Calculated properties

PBE run on B1 TiC finished: mean density of states in a window of roughly ±0.4 eV centred on E_F = 0.157 states/eV per atom
WC run on Mo (Im-3m) finished: mean density of states in a window of roughly ±0.4 eV centred on E_F = 0.646 states/eV per atom
PBEsol run on Hf (Fm-3m) finished: mean density of states in a window of roughly ±0.4 eV centred on E_F = 1.397 states/eV per atom
PBEsol run on B2 AlCo finished: mean density of states in a window of roughly ±0.4 eV centred on E_F = 0.426 states/eV per atom, G_VRH = 123.8 GPa, Hill-averaged Young's modulus = 306.4 GPa, elastic stiffness coefficient c11 = 316.1 GPa, elastic stiffness coefficient c12 = 133.1 GPa, elastic stiffness coefficient c44 = 151.7 GPa [lab value: Young's modulus 300 GPa]
r2SCAN run on rock-salt TiN (Fm-3m) finished: mean density of states in a window of roughly ±0.4 eV centred on E_F = 0.407 states/eV per atom, intraband plasma frequency ω_p (isotropic average) = 7.862 eV, direction-averaged ρλ = 6.006 10⁻¹⁶ Ω m² [lab value: plasma energy 7 eV]
PBE run on Ag (Fm-3m) finished: mean density of states in a window of roughly ±0.4 eV centred on E_F = 0.288 states/eV per atom
PBEsol run on cubic NiAs2 finished: mean density of states in a window of roughly ±0.4 eV centred on E_F = 0.284 states/eV per atom
PBEsol run on LuY2B6 (R-3m) finished: mean density of states in a window of roughly ±0.4 eV centred on E_F = 0.316 states/eV per atom, G_VRH = 166.8 GPa, Hill-averaged Young's modulus = 381.0 GPa, alloy formation enthalpy from the P6/mmm parent compounds YB2 and LuB2 = 7.147 meV/atom, ν_H = 0.142, longitudinal sound velocity v_l (polycrystalline) = 7.734 km s⁻¹
r2SCAN run on Al6TiTa (Cmmm) finished: mean density of states in a window of roughly ±0.4 eV centred on E_F = 0.293 states/eV per atom
AM05 run on RhZn (Pm-3m) finished: mean density of states in a window of roughly ±0.4 eV centred on E_F = 0.915 states/eV per atom
PBE+SOC run on ZrNbC2 (P4/nmm), 2 + 2 superlattice finished: mean density of states in a window of roughly ±0.4 eV centred on E_F = 0.318 states/eV per atom
PBEsol run on AgZn2La3 (P-3m1) finished: mean density of states in a window of roughly ±0.4 eV centred on E_F = 1.001 states/eV per atom, alloy formation enthalpy from the Pm-3m parent compounds LaZn and LaAg = 10.61 meV/atom